| Formula | System | Theory | Remark | Vacuum level (VL) shift due to the adsorbate, referenced to the adsorbate-free surface [eV] |
|---|---|---|---|---|
| bare monoclinic HfO2(001) | reacted hexafluorobutadiene (split into C4F4 (on Hf and O) and 2 × F (on Hf)), coverage 0.95 per nm² | r2SCAN on r2SCAN+rVV10 geometries | the surface is metastable, as it has a lower form; other products may be lower | 0.36 |